Ir [Fm-3m], random distribution of As on the Ir sublattice, 2.9 defects per 100 lattice sites by PBEsol → typical distance from As to the nearest As 4.51 Å, typical distance from As to the nearest Ir 2.68 Å, typical distance from Ir to the nearest Ir 2.70 Å
product complex of the gas-phase ligand exchange V(N(CH3)2)4 + AlCl3 → V(N(CH3)2)3Cl + Al(N(CH3)2)Cl2, multiplicity = 2 by ωB97X-D3(BJ) → Al-N distance (bond that the reaction forms) 1.89 Å, Al-N Mayer bond order (bond that the reaction forms) 0.73
surface reaction CH(ads) + O(ads) → OH(ads) + C(ads) on Rh(100) by harmonic transition-state theory on rev-vdW-DF2 (remark: this method missed its lab check on barriers) → log10 of the forward rate constant in s⁻¹ (200 °C, per site at unit coverages) -5.6, log10 of the forward rate constant in s⁻¹ (300 °C, per site at unit coverages) -2.5, log10 of the forward rate constant in s⁻¹ (400 °C, per site at unit coverages) -0.3, log10 of the backward rate constant in s⁻¹ (300 °C, per site at unit coverages) -4.1
amorphous silicon oxycarbide with 9% C and no H (modelled as Si42C10O64), reaction Si-O + HBr → Si-Br + H-O of one molecule with one Si-O bond, at one 1.68 Å bond picked for a low transition state, with the attacked Si bonded to 3 O and 1 C, and the leaving O to 2 Si at an angle of 125° to the bond by r2SCAN on r2SCAN+rVV10 geometries (remark: barely checked against measurements; the glass is a bond-switching model; probably about 0.2 eV too low, to judge by coupled cluster on molecules) → transition-state energy (relative to the free gas and the empty glass) 0.44 eV, activation barrier (from the molecule's lowest state beside the bond) 0.63 eV
gas-phase dissociative electron attachment e⁻ + ScCl3(SMe2) → ScCl2(SMe2)⁻ (as loosely held pieces) + Cl by CCSD(T)//ωB97X-D3(BJ) (remark: not checked against measurements; spin-contaminated) → thermochemical threshold energy at 0 K 4.89 eV
monoclinic polymorph of ZrO2 (space group P21/c), epitaxially strained to the (101) plane of the polar phase at -1% biaxial strain, in its own lowest-energy orientation by PBEsol (remark: not checked against measurements; the monoclinic phase is strongly distorted) → energy relative to the polar Pca21 film 50.3 meV per formula unit
MoF* → Mo* + F* on Si-terminated Mo3Si(110) with 14.8 Si/nm² preadsorbed, surface cell area 1.35 nm² by rev-vdW-DF2 (remark: the layer has a lower arrangement that the search missed; the barrier may be too high, as the path starts above the reactants' lowest state; the saddle has no imaginary mode on a rigid slab; the surface itself rearranges; a lower path, on which other bonds change too, may exist) → Mo-F distance in the transition state (breaking bond) 2.87 Å, net Bader charge on the adsorbate in the transition state -0.78 e, zero-point correction to the forward barrier -0.01 eV
clean surface of InGaZnO4 in the amorphous phase, C atom (bonded to H and 2 C, and to Zn of the surface; one of 2 alike) of adsorbed InCp (with a ligand detached from its metal), adsorbed at an areal density of 0.86/nm² by r2SCAN+rVV10 (remark: one small patch, and a learned potential made the glass; partly dissociated, with a bond stretched by over 18%) → bond length C-H 1.08 Å, shortest bond length C-C 1.40 Å, longest bond length C-C 1.43 Å, bond length C-Zn (to the surface) 2.19 Å, height above the adsorbate-free surface's top heavy atom 1.0 Å
Si0.5Ge0.5(100) (2×1) reconstruction with one Cl on each atom of the dimers, etch step (*Ge)(*Si)GeCl2 + Cl(g) → (*Ge)GeCl3 + *Si• (Cl• breaking the Ge-Si back bond, from the Ge side; once the site has reacted with 1 Cl2), at a site where one Ge atom starts bonded to Cl at 2.18, Cl at 2.27, Si at 2.44, Ge at 2.53 Å, 1.22 nm² cell by transition-state theory on r2SCAN+rVV10 (remark: this method missed its lab check on barriers; includes the strain of a crowded layer; one random arrangement of the alloy; semilocal DFT tends to lower or remove radicals' barriers; the path was followed in a higher electronic state; the saddle may be that of another motion) → log10 of the rate constant of crossing the barrier in s⁻¹ (from the adsorbed state, 25 °C) 7.0, log10 of the rate constant of crossing the barrier in s⁻¹ (from the adsorbed state, 250 °C) 9.3, log10 of the rate constant of crossing the barrier in s⁻¹ (from the adsorbed state, 600 °C) 10.5
FE Hf0.5Zr0.5O2(111) (Pca2_1) between (111)-oriented platinum plates with no voltage across them, 6 cation planes thick, ordered alloy, fcc Pt strained to fit the film, abrupt single-domain model, polarization counted from cubic fluorite, with La in place of all the outermost cations and 1/2 O removed for each outermost cation at its top interface by LDA on r2SCAN+rVV10 geometries (remark: not checked against measurements; an electrode reconstructed; such voltages were far off in lab checks, mostly with the wrong sign) → built-in voltage (top electron barrier minus bottom, at zero displacement field) 0.81 V
In0.5Ga0.5As (110) surface, bare before adsorption, with 4.1 × 10¹⁴ Cl atoms/cm² adsorbed, 1.46 nm² surface cell by r2SCAN+rVV10 (remark: a rebuilt layer, which a real surface needn't reach; the alloy is an ordered stand-in) → number of broken back bonds in the cell 4
HfSiO4 [I41/amd], Ti on Hf's site next to interstitial H, charge 0, spin 1/2, about C1 symmetry, nucleus: Ti with 8 O at 2.03 to 2.33 Å, part of the defect and with the most spin by r2SCAN on HSE06 geometries → net spin on the atom (in its Voronoi cell) 0.915 electrons